Computed values

Compound, Case, Functional, IAO partial charge of Os [e], "IAO charge q(O_oxo), mean per ligand [e]", Mean IAO partial charge on the OH ligands [e], Partial charge on the most positive H atom from intrinsic atomic orbital analysis [e]
aqueous [OsO4(OH)2]²⁻, "distorted octahedral, singlet", ωB97M-V/SMD//B3LYP-D4 with no outer waters, 2.33, -0.75, -0.67, 0.360